The (102) facet of AgCuIn2Se4 (I-4) was studied in r2SCAN+rVV10, where its γ_surf equals 0.54 J m⁻². The (111) facet of η-Ti3Cu3O was studied in DFT (r2SCAN), where its γ_surf equals 1.89 J m⁻². The (103) surface of CuZn2GaS4 (I-4) was studied in DFT (r2SCAN), where its γ_surf equals 0.68 J m⁻². The (01-12) facet of Mn3WO6 (R-3) was studied in DFT (r2SCAN), where its γ_surf equals 0.92 J m⁻². Within DFT (r2SCAN), the (110) facet of KGd(CO3)2 (Pmc21) is found to have a γ_surf of 0.49 J m⁻². Within DFT (r2SCAN), the (100) facet of Mn2FeCo (F-43m) is found to have a γ_surf of 2.02 J m⁻². The (301) facet of K2CuCl5 (I4mm) was studied in r2SCAN+rVV10, where its γ_surf equals 0.25 J m⁻². The (021) surface of Gd24InGa7O48 (Cm) was studied in DFT (r2SCAN), where its γ_surf equals 1.05 J m⁻². Within r2SCAN+rVV10, the (110) facet of AgMg2InTe4 (I-42m) is found to have a γ_surf of 0.43 J m⁻². The (10-10) surface of MgMoN2 (P63/mmc) was studied in DFT (r2SCAN), where its γ_surf equals 2.64 J m⁻². Within DFT (r2SCAN), the (11-22) facet of BaRu2O6 (P-31m) is found to have a γ_surf of 0.76 J m⁻². Within DFT (r2SCAN), the (0001) facet of ilmenite zinc metastannate is found to have a γ_surf of 0.55 J m⁻². Within DFT (r2SCAN), the (100) facet of HfBe8Sn7As16 (I-4) is found to have a γ_surf of 0.84 J m⁻². Within DFT (r2SCAN), the (110) facet of FePt2Cu (I4/mmm) is found to have a γ_surf of 2.28 J m⁻². Within DFT (r2SCAN), the (10-11) surface of MoGaGe (P3212) is found to have a γ_surf of 1.71 J m⁻². Within DFT (r2SCAN), the (310) facet of CaNi4Sn2 (I4/mcm) (no spin) is found to have a γ_surf of 1.19 J m⁻².